Formula & Symmetry & Theory & V/N [Å³/atom] \\
\hline
CoPt$_{2}$Ni$_{3}$ & P3m1 & EAM (force field) & 12.2 \\
orthorhombic ScAlSe2Te & No. 44 & DFT (PBEsol) & 25.0 \\